Compound & Space group & Case & Method & net spin moment [Bohr magnetons per atom] \\
\hline
Mg-Ce-Ni compound MgCe₂Ni₂ & No. 127 & (100) slab, 3.7-Å-thick slab & GGA-PBEsol & 0.43 \\
yttrium ruthenium oxide (YRuO₃) & No. 62 & (001) slab, 7.7-Å-thick slab & GGA-PBEsol & 0.35 \\